| compound | space group | system | theory | largest persistent d-electron local moment in the paramagnet [μ_B] | highest instantaneous on-site magnetic moment of the d electrons [μ_B] |
|---|---|---|---|---|---|
| tetragonal ZnMnAsO | P4/nmm, tetragonal | neutral antisite As on the Mn sublattice, supercell size: 32 atoms | PBEsol+DMFT | 4.670 | 4.703 |